At the ωB97X-V level, the transition state for the gas-phase ligand-exchange reaction WF6 + Ga(CH3)3 → W(CH3)F5 + Ga(CH3)2F (singlet path) shows a bond-forming Ga···F distance of 2.15 Å and a Ga–F Mayer bond order (forming bond) of 0.18. According to ωB97X-D3(BJ), the product complex of the gas-phase ligand exchange GaF3 + Ga(CH3)3 → Ga(CH3)F2 + Ga(CH3)2F (singlet) has a Ga-F bond distance (bond that forms during the reaction) of 1.99 Å and a Ga–F Mayer BO (bond made in the reaction) of 0.43.